Crystal; Space group; Case; Theory; Remark; Result
amorphous InGaZnO4 of low density (5.53 g/cm³); -; "In atom (bonded to 5 O; 3.65 Å from the defect) at two interstitial H from a split H2 (charge 0; as one H on metal and a hydroxyl; the metals nearest to either H are Zn at 1.6 Å, Ga at 2.4 Å, Zn at 2.5 Å, Ga at 2.6 Å and Zn at 2.7 Å)"; r2SCAN; "such values missed their lab check, which had only other elements; a learned potential made the glass"; "quadrupole coupling C_Q of ¹¹⁵In 122 MHz; field-gradient asymmetry η 0.46"
bare, unpassivated (001) surface of the C54 polymorph of TiSi2; -; "C atom (bonded to 3 H and N; one of 6 alike) of intact adsorbed ZrCp(NMe2)3, coverage 0.64 per nm²"; r²SCAN+rVV10; "the thin slab distorts; the surface is metastable, as it has a lower form; at best metastable, as a reacted form is lower"; "shortest bond length C-H 1.09 Å; longest bond length C-H 1.10 Å; bond length C-N 1.48 Å; height above the adsorbate-free surface's top heavy atom 3.0 Å"
luzonite Ga3AlAs4; P-43m; Ru on Ga's site, an ordered alloy; HSE06; "less sure for a partly filled d or f shell; a charge may not be stable"; "transition level above valence band (-1/-2) 1.59 eV; transition level below conduction band (-1/-2) 0.08 eV"
β-Ga2O3; C2/m; Be on Ga's site next to a vacancy of O, charge 0, spin 1/2, on the Ga site with 4 O at a mean 1.84 Å and the O site with 3 Ga at a mean 1.91 Å, about Cs symmetry, nucleus: Be with 3 O at 1.56 to 1.59 Å, part of the defect, 3.9 Å from the atom with the most spin; HSE06; this charge is never the stable one; "principal ⁹Be hyperfine value (smallest in size) 0.17 MHz; principal ⁹Be hyperfine value (middle in size) 0.22 MHz; principal ⁹Be hyperfine value (largest in size) -0.73 MHz"
Os; P63/mmc; F_i diffusion; r²SCAN+rVV10 on rescaled r²SCAN geometries; "not checked against measurements; reaching this path from the most stable site may cost more"; "migration barrier for diffusion in three dimensions (without zero-point energy) 1.46 eV; migration barrier for diffusion in three dimensions (with zero-point energy from r2SCAN) 1.43 eV"
unpassivated Al(111) surface; -; reaction NH3 → NH2* + H* (dissociative adsorption), 1.10 nm² cell; RPBE//r²SCAN+rVV10; not checked against measurements; "adsorption energy before reaction (negative if bound) -0.36 eV; reaction energy (from the separated reactants to the product) 0.43 eV; reaction energy (from the separated reactants to the product, at the best site found) 0.11 eV"
indium gallium oxide (amorphous, 1 In per 5 Ga); -; "O atom (bonded to 1 In and 2 Ga; 3.33 Å from the defect) at an O vacancy (charge +2; the missing O was bonded to 1 In and 2 Ga; nearest metals In at 1.9 Å, Ga at 2.0 Å, Ga at 2.6 Å, Ga at 2.7 Å and In at 3.3 Å)"; r2SCAN; "such values missed their lab check; a learned potential made the glass; includes a lasting rearrangement of the glass"; "quadrupole coupling C_Q of ¹⁷O 5.95 MHz; field-gradient asymmetry η 0.04"
α-quartz SiO2(0001) with 9.7 geminal silanols per nm² after addition of 1.4 HF per nm²; -; recoil ejection of H2O from the surface, kick along the outward normal to the group H2O as a whole, which has no covalent bonds to the surface and whose H is outermost, 1.44 nm² cell at 0 K; r²SCAN molecular dynamics; not checked against measurements; "outward kinetic energy left to the H2O once it has escaped (estimated after a recoil of 0.8076 eV) 0.06 eV; outward kinetic energy left to the H2O once it has escaped (estimated after a recoil of 1.346 eV) 0.60 eV"
amorphous 2:1:3 indium-gallium-zinc oxide; -; "O atom (bonded to 1 In and 2 Ga; 3.27 Å from the defect) at interstitial H (charge -1; as a hydroxyl; nearest metals Zn at 2.4 Å, Ga at 2.4 Å, Zn at 2.4 Å, Zn at 2.7 Å and Ga at 3.1 Å)"; r2SCAN; "not checked against measurements; a learned potential made the glass; it may ionize in a larger cell; metals trap two of the electrons, and in HSE06 such forms are almost never as stable as charge +1; without the cell's charged background, about 0.2 eV higher per unit of positive charge; with the core hole its sign may differ"; "initial-state O 1s binding-energy shift (relative to its element's mean in the defect-free film) 0.21 eV; initial-state O 1s binding-energy shift (relative to the same atom without the defect) 0.12 eV"
rhombohedral LaAlO3; R-3c; N on O's site next to Si on Al's site, charge +4, C1 symmetry, local vibrational mode: the 5th highest of 5 found about its light atoms; r2SCAN; its lab check passed, but had no case like this; "isotope shift of the harmonic wavenumber (³⁰Si in place of ²⁸Si at the defect's Si) -2.4 cm-1; isotope shift of the harmonic wavenumber (¹⁵N in place of ¹⁴N at the defect's N) -13.2 cm-1"
Si2N2O; Cmc21; nitrogen–nitrogen defect pair (N_O–N_O), in its lowest form at each charge; r2SCAN; not checked against measurements; "relaxation volume (charge +2, Fermi level at the valence band top) 8.7 Å³; relaxation volume (charge +2, Fermi level at the conduction band bottom) 30.0 Å³; slope of the formation energy with tensile biaxial strain in the (001) plane (charge +2, Fermi level at the valence band top) -129 meV/%; slope of the formation energy with tensile strain under uniaxial stress along [100] (charge +2, Fermi level at the valence band top) 37 meV/%"
gas-phase dissociation ZrF3(NMe2)⁺ → ZrF3 + NMe2⁺ (rearranged); -; -; ωB97M-V//ωB97X-D3(BJ); not checked against measurements; dissociation energy at 0 K 1.15 eV
the reaction SiH3CH3* → CH3* + SiH3* on Si-terminated PtSi(011) (axes b < a < c) precovered with 6.3 Cl per nm²; -; 1.58 nm² cell; rev-vdW-DF2; "not checked against measurements; the surface itself rearranges"; reaction energy (each species adsorbed separately) 0.39 eV
C; Fd-3m; Cl on C's site, charge -1, 2 unpaired electrons; PBEsol (partly with r²SCAN force constants) + T-matrix; "not checked against measurements; leaves out scattering by the defect's spin or reorientation; from a small supercell, whose images affect the defect strongly; the force constants are rough"; lowest resonant phonon-scattering frequency (sharp or broad, from the scattering phase shifts) 7.5 THz
Pt; Fm-3m; freestanding 0.68 nm (111) film, 3 atomic layers, with 7.5 N atoms/nm² adsorbed in an ordered layer on the top face; r²SCAN on rescaled PBEsol geometries; this method missed its lab check on elements' work functions; work function (mean of the top and bottom faces) 6.15 eV
beta-Si3N4; P63/m; Mg on Si's site next to interstitial H, net spin 1 μB at charge -2 and 0 μB at charge -3; DD-r²SCAN; "one charge is never the lowest (negative U); it has rearranged away from the named sites; the pair isn't bound at some charges"; "transition level above valence band (-2/-3) 4.28 eV; transition level below conduction band (-2/-3) 2.68 eV"